At the HSE06 defect energies with mass action level, WS2:Nb ([Nb] = 10^20.27 cm⁻³, growth temperature 1100 °C, anion share 0.8) shows a log10 hole carrier concentration (cm-3) of 19.54 and a dopant supersaturation of -0.374 eV.
At the VASP (PBEsol with hybrid band edges) level, Al-doped 4H-SiC (10^17.7 cm⁻³) grown at 1400 °C with an anion share of 1 shows a log10 hole carrier concentration (cm-3) of 15.69, a compensating charge density (log10 of the value in cm⁻³) of 12.42 and a dopant supersaturation of -0.822 eV.
According to our DFT code (r2SCAN), BAs:Be ([Be] = 10^18.75 cm⁻³, growth temperature 900 °C, anion share 1) has a log10 hole carrier concentration (cm-3) of 18.75, a log10 of the solubility limit in cm⁻³ of 19.52 and a dopant supersaturation of -0.358 eV.
At the VASP (PBEsol with hybrid band edges) level, AlSb:Ge ([Ge] = 10^18.5 cm⁻³, growth temperature 900 °C, anion share 0) shows a log10 hole carrier concentration (cm-3) of 18.49, an acceptor energy level of 0.0310 eV, a log10 of the solubility limit in cm⁻³ of 20.16 and a dopant supersaturation of -0.576 eV.
At the VASP (PBEsol) level, beryllium-doped GaAs with a dopant concentration of 10^19.5 cm⁻³, annealed at 575 °C after growth at 575 °C, an anion share of 0.65 and a hydrogen partial pressure of 10^−0.5 bar shows a log10 hole carrier concentration (cm-3) of 19.50, an acceptor energy level of 0.0202 eV, a compensating charge density (log10 of the value in cm⁻³) of 12.82, a log10 of the solubility limit in cm⁻³ of 20.62 and a dopant supersaturation of -0.497 eV.
At the VASP (PBEsol with hybrid band edges) level, niobium-doped WSe2 with a dopant concentration of 10^20.52 cm⁻³, annealed at 1050 °C after growth at 1075 °C, an anion share of 0.65 and a hydrogen partial pressure of 10^0 bar shows a log10 hole carrier concentration (cm-3) of 20.52, an acceptor energy level of 0.139 eV, a log10 of the solubility limit in cm⁻³ of 20.91 and a dopant supersaturation of -0.219 eV.
According to our DFT code (r2SCAN), SnS, doped with 10^18.56 cm⁻³ Na, grown at 300 °C with anion share 1 has a log10 hole carrier concentration (cm-3) of 19.46 and a dopant supersaturation of -0.287 eV.
According to VASP (PBEsol), zinc-doped GaSb with a dopant concentration of 10^20.1 cm⁻³, annealed at 400 °C after growth at 700 °C, an anion share of 0.8 and a hydrogen partial pressure of 10^−1 bar has a log10 hole carrier concentration (cm-3) of 20.10, an acceptor energy level of 0.0105 eV, a log10 of the solubility limit in cm⁻³ of 20.76 and a dopant supersaturation of -0.492 eV.
According to our DFT code (r2SCAN), a 4H-SiC crystal grown in hydrogen (10^−1 bar, 1950 °C, anion share 0.5) with Al incorporated at 10^19.55 cm⁻³ (remark: hydrogen from H2 or its compound with the anion, whichever gives it the lower chemical potential) has a log10 hole carrier concentration (cm-3) of 18.81, an acceptor energy level of 0.160 eV, a compensating charge density (log10 of the value in cm⁻³) of 14.57 and a dopant supersaturation of -0.727 eV.
According to VASP (PBEsol), cubic (3C) SiC with gallium doping of 10^17 cm⁻³, grown at 2000 °C and anion share 1 has a log10 hole carrier concentration (cm-3) of 16.95, a compensating charge density (log10 of the value in cm⁻³) of 15.27 and a dopant supersaturation of -1.08 eV.
According to VASP (PBEsol with hybrid band edges), ZnSe with 38% ZnS, doped with 10^15.6 cm⁻³ N, grown at 600 °C with anion share 0.35 and 10^0 bar of hydrogen, annealed at 600 °C (remark: hydrogen from H2 or its compound with the anion, whichever gives it the lower chemical potential) has a log10 hole carrier concentration (cm-3) of 15.55, a compensating charge density (log10 of the value in cm⁻³) of 13.08 and a dopant supersaturation of -0.258 eV.
According to HSE (33% exact exchange) defect energies in mass action, sodium-doped SnSe with a dopant concentration of 10^19.03 cm⁻³, annealed at 250 °C after growth at 380 °C, an anion share of 1 and a hydrogen partial pressure of 10^−2 bar has a log10 hole carrier concentration (cm-3) of 19.04, a compensating charge density (log10 of the value in cm⁻³) of 14.04, a log10 of the solubility limit in cm⁻³ of 19.16 and a dopant supersaturation of -0.0342 eV.
At the HSE (25% exact exchange in Si, 33% in Ge) defect energies with mass action level, Ge_(1−x)Si_x (x = 15%) doped with 10^19.8 cm⁻³ Ga and grown at 575 °C shows a log10 hole carrier concentration (cm-3) of 19.80 and a dopant supersaturation of -0.222 eV.
According to our DFT code (r2SCAN), GaP, doped with 10^18.85 cm⁻³ Mg, grown at 1000 °C with anion share 0.5 and 10^−1 bar of hydrogen, annealed at 475 °C has a log10 hole carrier concentration (cm-3) of 18.85, a compensating charge density (log10 of the value in cm⁻³) of 13.43 and a dopant supersaturation of -0.144 eV.
According to our DFT code (r2SCAN), GaAs:Zn ([Zn] = 10^16.7 cm⁻³, growth temperature 1000 °C, anion share 0.4) has a log10 hole carrier concentration (cm-3) of 16.74, a compensating charge density (log10 of the value in cm⁻³) of 12.59, a log10 of the solubility limit in cm⁻³ of 20.71 and a dopant supersaturation of -1.71 eV.
According to VASP (PBEsol with hybrid band edges), InSe, doped with 10^18.22 cm⁻³ Zn and 10^20.7 cm⁻³ Te, grown at 650 °C with anion share 1 and 10^0 bar of hydrogen has a log10 hole carrier concentration (cm-3) of 15.43.